According to TASK, Ge₂SnS₂Te (P3̄m1) (remark: doubtful) has a hole mass (harmonic mean over directions) of 0.038 m_e. According to WC, InFeHf₂ (P4/mmm) (remark: doubtful) has a mean Fermi velocity of 2.256 10⁵ m/s.